Compound	Space group	Case	Method	Remark	Defect–dislocation binding energy for q = 0, positive for attraction [eV]
cubic Si	Fd-3m	C_Si at a Lomer edge dislocation, Burgers vector 1/2⟨110⟩, line along ⟨110⟩, glide plane (001), core structure: 5/7 ring, one defect per 15.4 Å of line	DFT-r2SCAN	this method missed its lab check; the crystal between the cell's cores is strongly sheared	1.87